## the gas-phase ligand exchange TaH3Cp2 + AlCl3 → TaH3CpCl + AlCpCl2
transition-state theory with Eckart tunneling on ωB97M-V//ωB97X-D3(BJ) results
remark: not checked against measurements; the pair may be trapped as a complex
log10 of the rate constant in cm³ molecule⁻¹ s⁻¹ (100 °C, high-pressure limit): -27.6
log10 of the rate constant in cm³ molecule⁻¹ s⁻¹ (200 °C, high-pressure limit): -25.0
log10 of the rate constant in cm³ molecule⁻¹ s⁻¹ (300 °C, high-pressure limit): -23.2
log10 of the rate constant in cm³ molecule⁻¹ s⁻¹ (400 °C, high-pressure limit): -22.0

## gas-phase protolysis Pt(CH3)2CpCl + HCl → Pt(CH3)CpCl2 + CH4
transition-state theory with Eckart tunneling on r2SCAN-D4//ωB97X-D3(BJ) results
remark: the same calculation in ωB97M-V missed its lab check on rates
log10 of the rate constant in cm³ molecule⁻¹ s⁻¹ (100 °C, high-pressure limit): -30.3
log10 of the rate constant in cm³ molecule⁻¹ s⁻¹ (200 °C, high-pressure limit): -26.7
log10 of the rate constant in cm³ molecule⁻¹ s⁻¹ (300 °C, high-pressure limit): -24.3
log10 of the rate constant in cm³ molecule⁻¹ s⁻¹ (400 °C, high-pressure limit): -22.6

## the gas-phase ligand exchange SnCl4 + SiH(CH3)3 → SnHCl3 + SiCl(CH3)3
transition-state theory with Eckart tunneling on PBE0-D3(BJ)//ωB97X-D3(BJ) results
remark: not checked against measurements
log10 of the rate constant in cm³ molecule⁻¹ s⁻¹ (100 °C, high-pressure limit): -28.5
log10 of the rate constant in cm³ molecule⁻¹ s⁻¹ (200 °C, high-pressure limit): -25.5
log10 of the rate constant in cm³ molecule⁻¹ s⁻¹ (300 °C, high-pressure limit): -23.6
log10 of the rate constant in cm³ molecule⁻¹ s⁻¹ (400 °C, high-pressure limit): -22.2

## reaction of RuF5 with HCl to form RuClF4 and HF in the gas phase
transition-state theory with Eckart tunneling on CCSD(T)//ωB97X-D3(BJ) results
remark: the same calculation in ωB97M-V missed its lab check on rates; in ωB97M-V at 300 °C it's limited by collisions, so only an upper bound; overstated, as the saddle lies below the reactants; its basis overbinds saddles with such heavy atoms, so the barrier is probably too low
log10 of the rate constant in cm³ molecule⁻¹ s⁻¹ (100 °C, high-pressure limit): -9.4
log10 of the rate constant in cm³ molecule⁻¹ s⁻¹ (200 °C, high-pressure limit): -9.4
log10 of the rate constant in cm³ molecule⁻¹ s⁻¹ (300 °C, high-pressure limit): -9.4
log10 of the rate constant in cm³ molecule⁻¹ s⁻¹ (400 °C, high-pressure limit): -9.6

## ligand exchange Ir(acac)(COD) + BCl3 → Ir(COD)Cl + BCl2OC(CH3)(CHC(CH3)(O)) in the gas phase, acac: acetylacetonate, cod: 1,5-cyclooctadiene
transition-state theory with Eckart tunneling on PW6B95-D3(BJ)//ωB97X-D3(BJ) results
remark: not checked against measurements; overstated, as the saddle lies below the reactants
log10 of the rate constant in cm³ molecule⁻¹ s⁻¹ (100 °C, high-pressure limit): -15.9
log10 of the rate constant in cm³ molecule⁻¹ s⁻¹ (200 °C, high-pressure limit): -15.8
log10 of the rate constant in cm³ molecule⁻¹ s⁻¹ (300 °C, high-pressure limit): -15.7
log10 of the rate constant in cm³ molecule⁻¹ s⁻¹ (400 °C, high-pressure limit): -15.6

## gas-phase protolysis RuCp2 + CH3SH → Ru(CH3S)Cp + CpH
transition-state theory with Eckart tunneling on PW6B95-D3(BJ)//ωB97X-D3(BJ) results
remark: the same calculation in ωB97M-V missed its lab check on rates; part of the path wasn't followed, so the barrier may be higher
log10 of the rate constant in cm³ molecule⁻¹ s⁻¹ (100 °C, high-pressure limit): -37.9
log10 of the rate constant in cm³ molecule⁻¹ s⁻¹ (200 °C, high-pressure limit): -32.7
log10 of the rate constant in cm³ molecule⁻¹ s⁻¹ (300 °C, high-pressure limit): -29.3
log10 of the rate constant in cm³ molecule⁻¹ s⁻¹ (400 °C, high-pressure limit): -26.9

## ligand redistribution SnH(CH3)3(g) + SiH4(g) → SnH2(CH3)2(g) + SiH3CH3(g)
transition-state theory with Eckart tunneling on CCSD(T)//ωB97X-D3(BJ) results
remark: not checked against measurements; its basis overbinds saddles with such heavy atoms, so the barrier is probably too low
log10 of the rate constant in cm³ molecule⁻¹ s⁻¹ (100 °C, high-pressure limit): -50.3
log10 of the rate constant in cm³ molecule⁻¹ s⁻¹ (200 °C, high-pressure limit): -42.4
log10 of the rate constant in cm³ molecule⁻¹ s⁻¹ (300 °C, high-pressure limit): -37.2
log10 of the rate constant in cm³ molecule⁻¹ s⁻¹ (400 °C, high-pressure limit): -33.6

## ligand redistribution SiH3N(CH3)2(g) + TiCl4(g) → SiH2ClN(CH3)2(g) + TiHCl3(g)
transition-state theory with Eckart tunneling on ωB97M-V//ωB97X-D3(BJ) results
remark: not checked against measurements
log10 of the rate constant in cm³ molecule⁻¹ s⁻¹ (100 °C, high-pressure limit): -23.2
log10 of the rate constant in cm³ molecule⁻¹ s⁻¹ (200 °C, high-pressure limit): -21.7
log10 of the rate constant in cm³ molecule⁻¹ s⁻¹ (300 °C, high-pressure limit): -20.7
log10 of the rate constant in cm³ molecule⁻¹ s⁻¹ (400 °C, high-pressure limit): -19.9

## the gas-phase ligand exchange W(CH3)6 + Si2H6 → WH(CH3)5 + CH3SiH2SiH3
transition-state theory with Eckart tunneling on ωB97M-V//ωB97X-D3(BJ) results
remark: not checked against measurements
log10 of the rate constant in cm³ molecule⁻¹ s⁻¹ (100 °C, high-pressure limit): -24.7
log10 of the rate constant in cm³ molecule⁻¹ s⁻¹ (200 °C, high-pressure limit): -22.9
log10 of the rate constant in cm³ molecule⁻¹ s⁻¹ (300 °C, high-pressure limit): -21.7
log10 of the rate constant in cm³ molecule⁻¹ s⁻¹ (400 °C, high-pressure limit): -20.8

## the gas-phase protolysis WCl6 + PH3 → W(PH2)Cl5 + HCl
transition-state theory with Eckart tunneling on ωB97M-V//ωB97X-D3(BJ) results
remark: this method missed its lab check on rates
log10 of the rate constant in cm³ molecule⁻¹ s⁻¹ (100 °C, high-pressure limit): -29.7
log10 of the rate constant in cm³ molecule⁻¹ s⁻¹ (200 °C, high-pressure limit): -26.2
log10 of the rate constant in cm³ molecule⁻¹ s⁻¹ (300 °C, high-pressure limit): -23.8
log10 of the rate constant in cm³ molecule⁻¹ s⁻¹ (400 °C, high-pressure limit): -22.1

## gas-phase protolysis Ir(CH2CHCHCH2)Cp + N2H4 → Ir(CH2CHCHCH2)(NH2NH) + CpH
transition-state theory with Eckart tunneling on PW6B95-D3(BJ)//ωB97X-D3(BJ) results
remark: the same calculation in ωB97M-V missed its lab check on rates
log10 of the rate constant in cm³ molecule⁻¹ s⁻¹ (100 °C, high-pressure limit): -36.3
log10 of the rate constant in cm³ molecule⁻¹ s⁻¹ (200 °C, high-pressure limit): -31.8
log10 of the rate constant in cm³ molecule⁻¹ s⁻¹ (300 °C, high-pressure limit): -28.8
log10 of the rate constant in cm³ molecule⁻¹ s⁻¹ (400 °C, high-pressure limit): -26.7

## gas-phase oxidative addition Ru(acac)2(CO) + HI → RuH(acac)2I(CO), acac: acetylacetonate
transition-state theory with Eckart tunneling on PW6B95-D3(BJ)//ωB97X-D3(BJ) results
remark: the same calculation in ωB97M-V missed its lab check on rates; may be far slower at low pressure
log10 of the rate constant in cm³ molecule⁻¹ s⁻¹ (100 °C, high-pressure limit): -17.4
log10 of the rate constant in cm³ molecule⁻¹ s⁻¹ (200 °C, high-pressure limit): -16.6
log10 of the rate constant in cm³ molecule⁻¹ s⁻¹ (300 °C, high-pressure limit): -16.1
log10 of the rate constant in cm³ molecule⁻¹ s⁻¹ (400 °C, high-pressure limit): -15.7